DFT results

dissociation of adsorbed NiCl<sub>2</sub> into adsorbed NiCl and Cl on CH<sub>3</sub>CH(CH<sub>2</sub>)CH<sub>3</sub>-precovered Al/Ni-terminated NiAl(110) (3.2 CH<sub>3</sub>CH(CH<sub>2</sub>)CH<sub>3</sub>/nm²), 0.94 nm² cell by harmonic transition-state theory on RPBE//rev-vdW-DF2 (remark: it may split as it lands) → log10 k<sub>f</sub>(200 °C) in s⁻¹ 10.1, log10 k<sub>f</sub>(300 °C) in s⁻¹ 10.6, log10 k<sub>f</sub>(400 °C) in s⁻¹ 11.0